Simulation summary

In2Na2S6Si (space group Cc, No. 9) / DFT (r2SCAN) / density: 2.96 g/cm³ / energy above competing phases: -17 meV/atom / cohesive energy: 3.70 eV/atom; vs measured: density 3.065 g/cm³ (monoclinic, single crystal, calculated from cell, X-ray)
C2MoZr (space group P6_3/mmc, No. 194) / DFT (r2SCAN) / formation energy: -0.59 eV per atom
ZnV2O6 (space group P-1) / r²SCAN+U / magnetic moment: 0.00 μB per atom
ordered Mg0.5Cd0.5Se (space group P-4m2, No. 115) / r²SCAN+rVV10 / bulk modulus: 52 GPa
CaO6SnTi2 (space group Amm2, No. 38) / G0W0 with spin-orbit coupling / computed band gap: 3.59 eV
epsilon-O5PV (space group Cc, No. 9), W incorporated on the P sublattice (W_P) / r²SCAN, against HSE06's band edges / defect's donor level, below the conduction-band bottom: 0.71 eV / defect's deepest level, from the nearer band edge: 0.71 eV
PrRhBr (space group P-3m1) / r²SCAN+D4 (remark: 4f moments left out) / magnetic moment: 0.00 μB per atom
Mg3O8Ta2 (space group R-3m, No. 166) / the study of doping limits (r²SCAN, against HSE06's band edges) / n-type doping limit below the conduction-band bottom: 0.57 eV / p-type doping limit above the valence-band top: 2.56 eV
Nb4Re (space group R-3m), (11-20) surface / DFT (r2SCAN) / work function: 4.50 eV
C2Nb2V (space group C2/m, No. 12), (20-1) surface / DFT (PBEsol) / work function: 4.01 eV
CTaV3 (space group Pnma, No. 62), (203) surface / DFT (r2SCAN) / surface energy: 2.98 J/m²
Nb4SiZn (space group P4/mcc, No. 124), (100) surface / BEEF-vdW, on RPBE's structures / adsorption energy of H by BEEF-vdW: -0.84 eV